Simulation summary

At the r2SCAN level, manganese at the coincidence-lattice interface of rhodium (111) with the tantalum-terminated (0001) face of WC-type TaN (most stable site, one solute atom per 1.00 nm², matched at 16:13 surface cells, rotated by 13.9°, TaN strained by 1.5% and 1.5%) (remark: an idealized interface, with no sites tried inside the TaN) shows a shortest Mn-Rh distance from the solute of 2.63 Å, a Bader charge of the Mn solute of 0.89 e, a Hirshfeld magnetic moment of the Mn solute of 3.75 μB and a Voronoi volume of the Mn solute of 14.0 Å³.
According to r2SCAN, Mn at the Σ3 (111)[1-10] symmetric tilt grain boundary in fcc Rh (most stable site, one solute atom per 0.75 nm²) has a shortest Mn-Rh distance from the solute of 2.68 Å, a Bader charge of the Mn solute of 0.90 e, a Hirshfeld magnetic moment of the Mn solute of 3.63 μB and a Voronoi volume of the Mn solute of 13.6 Å³.